First-principles data

tetragonal CaAu<sub>5</sub>Ga (#119) by PET-OMAD-S (machine-learned potential) => V/N 19 Å³ per atom
orthorhombic Sc<sub>2</sub>S<sub>3</sub> (#70), Si<sub>S</sub> (site 2 of 2), on 1 of 24 sublattice sites by PBEsol => total magnetization of the cell 2.052 Bohr magnetons, maximum atom-resolved spin moment 0.682 Bohr magnetons
monoclinic YPd<sub>4</sub>Zn<sub>8</sub> (#12), v<sub>Pd</sub> (q = 0) (site 2 of 2), 26-atom supercell, referenced to the pure elements by r²SCAN+rVV10 => formation energy 2.0 eV
orthorhombic UReB<sub>4</sub> (010) surface (#65), thickness t = 13.9 Å by HSEsol (remark: doubtful: it includes the strain energy of another functional's geometry) => surface energy σ 3.2 J/m2
RhPt3In, (001) film, about 8 Å thick ({110} on the underlying tetragonal axes) by PBEsol => electronic DOS in a window of about ±0.2 eV centered on the Fermi energy 1.117 states/eV per atom
monoclinic Bi<sub>2</sub>Sb<sub>2</sub>STe<sub>5</sub> (#8), 2D form, number of layers: 2 by rev-vdW-DF2 => m<sub>e</sub>* 0.09 m₀
monoclinic TiAl<sub>7</sub> (#10), Zr<sub>Ti</sub>, on 1 of 4 sublattice sites by r²SCAN+SOC => electronic DOS in a window of about ±0.4 eV centered on the Fermi energy 0.430 states/eV per atom
CaNiSi2 (P63/mmc), (11-20) surface, 5.8 Å film by r2SCAN => electron work function 3.8 eV
InPO4 (I-4) by PBEsol => formation enthalpy -2.0 eV/atom
monoclinic AuO (001) surface (#15), thickness t = 7.7 Å by LDA (remark: doubtful: it includes the strain energy of another functional's geometry) => surface energy σ 1.3 J/m2
monoclinic LiHSe (#9) by PBEsol+D3 => calculated max. energy gap near E<sub>F</sub> 2.765 eV, calculated HOMO-LUMO gap 2.765 eV
hexagonal delafossite ScCuO<sub>2</sub>, Ca<sub>Sc</sub>, on 1 of 8 sublattice sites by r²SCAN0 => calculated HOMO-LUMO gap 0.000 eV, total magnetization of the cell 1 Bohr magnetons, maximum atom-resolved spin moment 0.219 Bohr magnetons